Computed values

We ran DFT (r2SCAN) on Au2Ta2TiC2 in R-3m (remark: with spin-orbit coupling) and found that its signed distance to the hull of all other phases (positive above) is 37 meV per atom.

We ran hybrid DFT (HSE06) on TaAc3O7 in Cmcm and found that its calculated minimum direct band gap is 5.35 eV.

We ran r2SCAN+rVV10 on SnPb3Te4 in Pmm2 and found that its cell volume per atom is 34 Å^3/atom.

We ran hybrid DFT (HSE06) on Zn4PSeSBr in I-4 and found that its calculated band gap is 2.7 eV.

We ran DFT (r2SCAN) on RuCo in Pmma and found that its bulk modulus B is 249 GPa.

When the (103) surface plane of Ti2LuN2 in Immm is calculated with DFT (PBEsol), the E_surf is 1.6 J/m².

When Pt8Ta3Ti in Amm2 is calculated with DFT (r2SCAN), the ΔE_f is -0.9 eV/atom.

When Pt7Co2 in P-31m is calculated with DFT (r2SCAN), the calculated band gap is 0.0 eV.